First-principles data

orthorhombic P2 Sr2 Zn1 [Ibam] was studied in GGA-PBE, where its electron effective mass m* equals 0.64 m0.

Within r²SCAN, monoclinic S3 Te1 Zn4 [Cm] (-3% biaxial strain in the (001) plane, other dimensions held) is found to have an electron effective mass m* of 0.21 m0.